Computed values

Formula; Case; Functional; Remark; Thermochemical onset at 0 K [eV]
electron-induced dipolar dissociation of gaseous NbCl5(PH3) into Cl⁻ and NbCl4(PH3)⁺; -; B2GP-PLYP-D3(BJ)//ωB97X-D3(BJ); not checked against measurements; 6.81
gas-phase dissociative ionization e⁻ + triazole → C2H2N3 (SMILES C1=NC=N[N]1) + H⁺ + 2 e⁻; parent molecule: 1,2,4-triazole; r2SCAN-D4//ωB97X-D3(BJ); -; 18.16
gas-phase reaction e + HfI → I⁺ + Hf + 2e; -; ωB97M-V//ωB97X-D3(BJ); "not checked against measurements; includes a large, rough spin-orbit shift; an atom's spin-orbit lowering may be too small"; 13.66
gas-phase reaction e + TiClBr2 → TiBr2 + Cl⁺ + 2e; -; CCSD(T)//ωB97X-D3(BJ); not checked against measurements; 17.40
I-atom loss on electron ionization of gaseous CrI2 (products: CrI⁺ + I + 2 e⁻); -; CCSD(T)//ωB97X-D3(BJ); "not checked against measurements; includes a large, rough spin-orbit shift"; 10.41
gas-phase dissociative ionization e⁻ + BMe(OtBu) → BMe + OtBu⁺ (rearranged) + 2 e⁻; -; B2GP-PLYP-D3(BJ)//ωB97X-D3(BJ); not checked against measurements; 10.67
gas-phase ion-pair formation e⁻ + PMe3 → PMe2⁺ + CH3⁻ + e⁻; -; r2SCAN-D4//ωB97X-D3(BJ); not checked against measurements; 10.99
loss of I⁻ from BBrI2 on gas-phase electron attachment to leave neutral BBrI; -; CCSD(T)//ωB97X-D3(BJ); not checked against measurements; 0.35